First-principles data

SevenNet-0+D3(BJ) (machine-learned potential) gives ordered Li₂Si₁.₅Ge₀.₅O₅ (P1) a volume of 11.7 Å³ per atom.

PET-OMat-S (machine-learned potential) gives Al3PAs2 (I-4m2) a volume of 22.6 Å³ per atom.